First-principles data

We ran rVV10 on C12H14Cl2N2O8 [P-1] (at 1.5 gigapascals) and found that its computed electronic band gap is 3.2 eV.
When C28H22O2S4 [P21/c] (at 4 gigapascals) is calculated with DD-r2SCANH, the computed electronic band gap is 1.7 eV.
When Al4Co5Ti3 [Pmm2] (+4.5% isotropic strain within the (010) plane) is calculated with r2SCAN (remark: doubtful), the computed electronic band gap is 0.0 eV.
We ran HSEsol on CaCoGe2Ni [I-4m2] (ε_biax = -3% in the (001) plane, all other strains zero) and found that its computed electronic band gap is 0.0 eV.
When SrCd6ZnAg3 [Amm2] (at 6 GPa) is calculated with HSEsol+SOC, the computed electronic band gap is 0.0 eV.
We ran DD-r2SCANH on CH7Al3O [P-1] (on the lattice of CH7Ga3O) and found that its computed electronic band gap is 4.1 eV.
We ran HSE06 on MoNi2 [P6/mmm] and found that its computed electronic band gap is 0.0 eV.
When GeH2I2 [C2/m] is calculated with r2SCANh+SOC, the computed electronic band gap is 2.7 eV.
We ran HSE06 on Fe4Ni5Pt [Amm2] and found that its computed electronic band gap is 0.0 eV.
In experiments on RhTi2 (phase not stated) at ambient pressure, the band gap is 0 eV (a metal, no gap). When RhTi2 [I4/mmm] (at 2.5 gigapascals) is calculated with HSE06, the computed electronic band gap is 0.0 eV.
In experiments on Nb3Au (A15, Pm-3n), the band gap is 0 eV (a metal, no gap). When Nb3Au [P4/nmm] is calculated with HSE12, the computed electronic band gap is 0.0 eV.
We ran HISS on NiTeTl [C2/m] and found that its computed electronic band gap is 0.0 eV.
We ran HSE06 on In3S4SbTe2 [Cm] (uniaxial strain ε = +1.6% along [001]) and found that its computed electronic band gap is 2.3 eV.
In the lab, unstrained As2S3 (amorphous) shows a band gap of 2.4 eV. We ran r2SCAN+D3(BJ) on As2S3 (arsenic trisulfide) [P-1] (ε_biax = +2% in the (001) plane, all other strains zero) and found that its computed electronic band gap is 2.1 eV.
We ran r2SCAN+rVV10 on AlIn3P2Sb2 [P-4m2] and found that its computed electronic band gap is 0.5 eV.
We ran PBEsol on AgAlScZn [F-43m] (at the lattice parameters of ScCuZnAl) and found that its computed electronic band gap is 0.0 eV.